reaction NH3* + O* → NH2* + OH* on the Ru(10-11) surface by r2SCAN+rVV10//rev-vdW-DF2 (remark: not checked against measurements) -> energy change of the surface reaction, each species adsorbed on its own 0.05 eV
amorphous AlF3 (a-AlF3), reaction AlBr2* + F* → Al vacancy + AlFBr2(g) at a top Al atom (originally bonded to 5 F), simulation cell with a 1.39 nm² cross-section parallel to the surface by HSE06-D3(BJ)//r2SCAN+rVV10 (remark: not checked against measurements; one site of one small amorphous model) -> energy cost of releasing the etch product from the surface into the gas phase 3.65 eV
C15 Pt2Sr, cell and coordinates from the r²SCAN meta-GGA by PBEsol -> average Fermi velocity 4.88 ×10⁵ m/s
amorphous InGaZnO4 (cooled at 3 K/ps), O atom (bonded to 1 In, 1 Ga and 1 Zn at 1.83 to 2.10 Å) (the higher in coupling of 2 such), defect-free, quenched sample 1 by LAK on r2SCAN geometries (remark: such values missed their lab check; a learned potential made the glass) -> ¹⁷O C_Q 4.57 MHz
NH2- and NH-covered beta-phase Si3N4(0001) (6.0 and 6.0 per nm², respectively), surface N atom (bonded to 2 H, and to F of the adsorbate; donating an H bond to F, donating an H bond to N; 1.6 Å above the adsorbate-free surface's top heavy atom) beside reacted F2 (split into FH2N (with NH2 from the slab, with no bond to the surface) and F (on Si)), coverage 0.67 × 10¹⁴ cm⁻² by r2SCAN ΔSCF on r2SCAN+rVV10 geometries (remark: its lab check passed, but had no case like this; other products may be lower) -> initial-state N 1s chemical shift referenced to the substrate signal 3.25 eV
Hf (P63/mmc), I1 stacking fault on (0001), under 3% compressive strain along the plane's normal, counting the work against that constant stress by r2SCAN (remark: not checked against measurements) -> planar fault energy 237 mJ/m²
CH2FCH + F⁻ channel of DEA to gaseous CH2FCHF, parent molecule: 1,2-difluoroethyl radical by B2GP-PLYP-D3(BJ)//ωB97X-D3(BJ) (remark: not checked against measurements; a ground state's spin is unsure) -> thermodynamic energy threshold E_thr at 0 K 1.81 eV
[Ti(OH)3(H2O)3]+ in water, singlet state, distorted octahedral geometry by B3LYP-D4/C-PCM with no outer waters -> d_min(Ti–OH) 1.815 Å, maximum Ti–OH bond distance 1.823 Å, shortest Ti–OH2 bond length 2.198 Å, d_max(Ti–OH2) 2.219 Å
hafnon (HfSiO4), complex formed by an interstitial H atom and a substitutional F impurity at the O site, charge 0, C1 symmetry, local vibrational mode: the highest of 4, mainly a stretch of Si-H by HSE06 at r2SCAN's lattice -> harmonic mode frequency ω (96-site supercell, Brillouin zone sampled at one point) 2382 cm^-1
+2 charge state of a peroxide created by self-trapping of holes in a-In-Zn-O (In-to-Zn ratio of 1 to 5), charge +2, as a peroxide ion, with O bonded to Zn at 2.03 Å, Zn at 2.09 Å, Zn at 2.17 Å, and O bonded to Zn at 2.03 Å, Zn at 2.11 Å, Zn at 2.19 Å by r2SCAN (remark: a learned potential made the glass; the holes would rather be in the valence band) -> d(O–O) 1.502 Å, highest harmonic vibrational frequency of the defect atoms (host fixed) 804 cm^-1, average net Bader charge on that O -0.70 e
orthorhombic AuLa2 (No. 62), r²SCAN geometry, b < a < c setting by LAK -> average Fermi velocity 3.47 ×10⁵ m/s
missing O atom near the interface of amorphous Al2O3 with amorphous InGaZnO4, depth in a-Al2O3 = 1.4 Å, relative to interface 2 by HISS (remark: one site in one model; one charge is only metastable; a nearby site is lower; a lower state of another sort isn't counted; a lower structure may be missing; the same calculation in HSE06 missed its lab check) -> E(+2/+1) − EV, with EV of amorphous InGaZnO4 5.13 eV, E(+2/0) − EV, with EV of amorphous InGaZnO4 4.22 eV